Simulation summary

## gas-phase reaction CH3NHCHCH2 → CH2CHNH + CH3
PBE0-D3(BJ) results
reaction enthalpy at 298 K: 294.7 kJ/mol
reaction entropy at 298 K and 1 bar: 157 J/(mol K)

## Si-I, interstitial Zn, charge +1, spin 1/2, about Td symmetry, nucleus: Si with 4 Si at 2.36 to 2.42 Å and 1 Zn at 2.47 Å, 2.47 Å from the atom with the most spin, mean of 4 alike
DD-PBE0 on HSE06 geometries results
remark: probably depends on the cell's size; the isotropic part lacks core polarization
isotropic ²⁹Si hyperfine coupling a: -51.2 MHz
axial ²⁹Si hyperfine coupling b (A∥ = a + 2b): 0.65 MHz

## bare monoclinic WO3(001), ordered monolayer of the thiol C4H10S (R-SH → RS* + H*, R = butyl, H* on a surface anion), 1.84 molecules per nm², 1 per cell
optB88-vdW on rev-vdW-DF2 geometries results
remark: not checked against measurements; protons moved, so the layer isn't quite the equation's product
reaction energy per molecule (from the uncoated surface and the gas, negative if favourable): -1.37 eV

## HfN (space group Fm-3m), Mo migration by the vacancy mechanism, on Hf's site, paired with a vacancy of Hf
PBEsol on r²SCAN geometries results
remark: not checked against measurements; activation energies built on it missed their lab check
migration barrier (in all three dimensions): 4.54 eV
top of the highest hop in which the guest moves (above the lowest guest-vacancy pair): 4.54 eV

## amorphous Si3N4 with 4.3 NH2 and 4.3 NH per 100 Å² of surface, reaction N-H* + Ru(tmm)(CO)3 → N-Ru(CO)3(tmm·H)* (Ru(tmm)(CO)3 = tricarbonyl(trimethylenemethane)ruthenium) at a full inhibitor layer of benzoic acid (bound by PhCOOH + NH2* → C7H5O2* + NH3; 4.3 per nm²), less one molecule per cell,, surface cell area 1.16 nm²
r²SCAN+rVV10 results
remark: not checked against measurements; from a constrained structure, not a true saddle; its edge-sharing tetrahedra may be unusually reactive; one patch of a glass that a learned potential made; the slab has a lower form; the true top may be higher
transition-state energy (relative to the separated reactants): 2.16 eV
activation barrier (from the adsorbed state): 2.74 eV
shift of the transition-state energy by the inhibitor (inhibited less uninhibited surface, each at its best site): 1.79 eV

## InGaZnO4 (space group P2/m), substitutional Al impurity at the Ga site neighboring a vacancy on the Ga sublattice, Ga and Zn ordered in rows, charge -2, spin 1/2, about Cs symmetry, nucleus: Zn with 5 O at 1.99 to 2.08 Å, 2.08 Å from the atom with the most spin, mean of 2 alike
r²SCAN on HSE06 geometries results
remark: the isotropic part lacks core polarization
isotropic ⁶⁷Zn hyperfine coupling a: -9.43 MHz
axial ⁶⁷Zn hyperfine coupling b (A∥ = a + 2b): -0.58 MHz

## Al on Mo's site in a stack of monoclinic HfO2(010) between Mo(110) electrodes with 5.6 more O per nm², topmost electrode plane facing the oxide at interface 1, 9 Mo + 2 O ligands, Ns = 9.4×10¹³ cm⁻²
GGA-PBEsol results
remark: one site in one model
Bader charge of the Al atom: 1.62 e

## wurtzite Al0.67Sc0.33N doped with 4.17% Lu on the cation sites, fully relaxed Al30Sc16Lu2N48 supercell, one special quasi-random structure
HSE06 on r²SCAN+rVV10 geometries results
remark: this method missed its lab check
calculated band gap (counting any defect levels): 4.54 eV

## gas-phase dissociative electron attachment e⁻ + Sb(OEt)3 → Sb(OEt)2⁻ + OEt
B2GP-PLYP-D3(BJ)//ωB97X-D3(BJ) results
remark: not checked against measurements; a structure keeps a stray imaginary mode
thermochemical threshold energy at 0 K: 2.11 eV

## amorphous phase of In-Ga-Zn-O with 1:3:2 cation stoichiometry, O atom (bonded to 1 In and 2 Ga at 1.83 to 2.10 Å), defect-free, melt-quenched sample 5
LAK on r²SCAN geometries results
remark: such values missed their lab check; a learned potential made the glass
quadrupole coupling C_Q of ¹⁷O: 4.24 MHz

## reaction Sc(MeCp)3* + H* → Sc(MeCp)2* + MeCpH* on Al/Sc-terminated Al3Sc(111), MeCpH: 1-methylcyclopentadiene
rev-vdW-DF2 results
remark: the saddle is only one stage's, and another may be higher; DFT didn't follow the whole path
Sc-C distance in the transition state (breaking bond): 2.46 Å
C-H distance in the transition state (forming bond): 1.31 Å
magnitude of the transition state's imaginary frequency (rigid slab): 407 cm-1
net Bader charge on the adsorbate in the transition state: -0.52 e
zero-point correction to the forward barrier: -0.04 eV

## wurtzite AlN doped with Zn on 12.5% of cation sites and charge-compensated by vacancies on 4.17% of the N sites, fully relaxed, single Al42Zn6N46 SQS, single domain
r²SCAN results
remark: not checked against measurements
piezoelectric constant e33: 1.40 C/m²
piezoelectric constant e31: -0.53 C/m²
piezoelectric constant e15: -0.31 C/m²
piezoelectric constant e31,f of a clamped film: -0.95 C/m²

## the aqueous cleavage of the Si-H bond of SiH(SiH3)2-H (a cluster model of silicon) by NH3, 3 further explicit waters, etchant at 1 mol/L, an alternative to the lowest path found, direct path with no adduct
ωB97M-V/SMD//B3LYP-D4 results
remark: this method missed its lab check
Gibbs energy barrier at 25 °C (largest rise from the reactants or any minimum reached first): 165.9 kJ/mol

## reaction Ni(CH2CHCH2)Cp(g) + 2 SiH3Cl(g) → NiSi2(s) + 4 C2H2(g) + 3 H2(g) + 2 HCl(g)
ωB97M-V with measured sublimation enthalpies and rev-vdW-DF2's formation energy of the solid results
remark: this method missed its lab check
reaction enthalpy at 298 K: 6.89 eV

## the gas-phase reaction TaCl4Br → TaCl3Br + Cl
a collision-limit estimate on CCSD(T)//PBE0-D3(BJ) results
remark: not checked against measurements
log10 of an upper bound on the high-pressure rate constant in s⁻¹ (200 °C): -20.4
log10 of an upper bound on the high-pressure rate constant in s⁻¹ (300 °C): -13.8
log10 of an upper bound on the high-pressure rate constant in s⁻¹ (400 °C): -9.2

## tetragonal P42/nmc Hf0.5Zr0.5O2 with Ga substituting 3.12% of the cation sites and F substituting 1.56% of the anion sites, fully relaxed Zr16Hf15GaO63F supercell, one special quasi-random structure
r²SCAN results
remark: not checked against measurements; the tetragonal cell has distorted in this method
shortest edge of the pseudocubic cell: 5.079 Å
middle edge of the pseudocubic cell: 5.096 Å
longest edge of the pseudocubic cell: 5.239 Å